DFT results

At the r²SCAN level, monoclinic C26H8F4N4S2 [P21/c] (P = 1.5 GPa) shows a hole effective mass (harmonic mean over directions) of 2.850 mₑ.
At the r2SCAN+rVV10 level, Zn3Al2S5Se [R3] shows a CBM effective mass of 0.23 mₑ.
According to HSE, rhombohedral CuLi4Br5 [R3m] (+2% strain along [11-20], no Poisson relaxation) has a calculated bandgap energy of 3.3 eV.
According to RPA@r2SCAN, NbAl3 [Pmm2] has an E − E(Pm-3m) of 19.96 meV atom⁻¹.
At the GGA-PBEsol level, tetragonal SnNi2Cu [P4/mmm] shows a ρ of 9.700 g/cm^3, a mean distance to the closest neighbouring atom of 2.608 Å, a unit cell dimension a of 3.775 Å, a c lattice constant of 3.600 Å and a mean distance between the copper site and the 12 closest atoms of 2.628 Å.
At the GGA-PBEsol level, NiAg3 [P4/nmm] shows a D(E) averaged from about 0.2 eV below to about 0.2 eV above E_F of 0.605 states/eV per atom, a spin polarisation in the vicinity of the Fermi level of -39.57 %, a maximum local spin moment of 0.414 μ_B and a μ_orb of the most magnetic element of 0.039 μ_B.
At the r²SCAN level, Co8Li3ZnGe4 [I4/mmm] shows an elastic stiffness constant C33 of 188.2 GPa, an elastic stiffness constant C44 of 103.1 GPa, a ν_VRH of 0.233, a polycrystalline P-wave velocity of 5.669 km/s, a S-wave velocity of the polycrystalline material of 3.344 km/s and an elastic Debye temperature θ_D of 493.4 K.
According to GGA-PBEsol, tetragonal In2Sr4C [I41/amd] has a V/N of 31 Å3/atom.